Calculated properties

LDA gives HgS4Zn3 (space group P3m1) ((0001) plane strained biaxially by +1.5%, remaining dimensions unchanged) an average electron effective mass of 0.10 m_0.
optB88-vdW predicts that Cu3Au-type HfIr3 has a mean density of states in a window of roughly ±0.2 eV centred on E_F of 0.722 states/eV per atom, a mean Fermi velocity ⟨v_F⟩ of 4.849 10⁵ m/s, a G_VRH of 152.3 GPa, an aggregate Young's modulus Y (VRH) of 387.1 GPa, a C11 of 415.1 GPa and a C12 of 214.6 GPa.
rev-vdW-DF2 gives Cl6IrNi (space group C2) (uniaxially strained by -4.5% along [100]) a mean density of states in a window of roughly ±0.2 eV centred on E_F of 0.635 states/eV per atom, a spin polarization near E_F of 83.88 % and a maximum local spin moment of 1.011 μB.
In the lab, AgNO3 (Pbca) shows a refractive index of 1.729 (at 589 nm). GGA-PBEsol gives silver nitrate (space group R-3c) a frequency of the lowest Γ-point optical mode (negative values denote imaginary frequencies) of 17.85 1/cm, a mean clamped-ion dielectric constant of 4.228 and an orientationally averaged refractive index in the long-wavelength limit of 2.056.
WC gives AlZn (space group R-3m) ((0001) plane strained biaxially by +3%, remaining dimensions unchanged) a mean density of states in a window of roughly ±0.2 eV centred on E_F of 0.335 states/eV per atom and a mean Fermi velocity ⟨v_F⟩ of 13.96 10⁵ m/s.
GGA-PBE predicts that Pt3W (space group I4/mmm) has a frequency of the lowest Γ-point optical mode (negative values denote imaginary frequencies) of 98.68 1/cm.
MS2 predicts that zinc-blende ZnS (uniaxially strained by -0.75% along [111]) has a strain energy of 0.466 meV atom⁻¹ and an applied uniaxial stress (σ > 0 for tension) of -0.886 GPa.
PET-OMat-S (machine-learned potential) predicts that Pb2P2S7 (space group C2) (+1% uniaxial strain along [001], other dimensions held) (remark: doubtful: it relaxed to a cell whose proportions differ from the given one's by over 8%) has a strain energy of 0.406 meV atom⁻¹ and an applied uniaxial stress (σ > 0 for tension) of 0.449 GPa.